Computed values

amorphous ternary oxide containing indium and zinc in a mole ratio of 1 to 3, O atom (bonded to 4 Zn; 3.39 Å from the defect) at an O vacancy (charge +2; the missing O was bonded to 1 In and 3 Zn; nearest metals Zn at 2.2 Å, Zn at 2.2 Å, In at 2.6 Å, Zn at 2.6 Å and Zn at 3.5 Å) | LAK on r²SCAN geometries (remark: such values missed their lab check; a learned potential made the glass) | ¹⁷O quadrupole coupling constant (C_Q) 3.41 MHz
non-crystalline In–Ga–Zn oxide with [In]:[Ga]:[Zn] = 1:1:2, Ga atom (neighbours O at 1.82, 1.85 and 1.86 Å; H at 1.65 Å; nearest metal Ga at 3.01 Å; 1.65 Å from the defect) at an O vacancy holding one H (charge +1; as H on metal; the missing O was bonded to 1 Ga and 2 Zn; nearest metals Ga at 1.9 Å, Zn at 1.9 Å, Zn at 2.5 Å, Ga at 3.3 Å and Zn at 3.4 Å) | HSE06 ΔSCF on r²SCAN geometries (remark: not checked against measurements; a learned potential made the glass; without the cell's charged background, about 0.2 eV higher per unit of positive charge) | core-electron binding energy shift ΔCEBE of Ga 2p from the Ga mean in the defect-free film 0.38 eV
the reaction COH* → CO* + H* on Al/Ru-terminated RuAl(110) | harmonic transition-state theory on rev-vdW-DF2 (remark: this method missed its lab check on barriers) | log10 of the forward rate constant in s⁻¹ at 200 °C 5.7 | log10 of the forward rate constant in s⁻¹ at 300 °C 7.0 | log10 of the forward rate constant in s⁻¹ at 400 °C 7.9 | log₁₀(k_−1/s⁻¹), reverse step, per site with θ = 1 for each reacting adsorbate, T = 300 °C -3.9
sinoite (disilicon dinitride oxide), molybdenum hopping between interstitial positions, path: the lowest for long-range travel along one line, charge +2 | r2SCAN (remark: a rival form or path lies close; not checked against measurements) | ΔV_m (> 0 if the migration barrier rises under compression) -0.5 Å3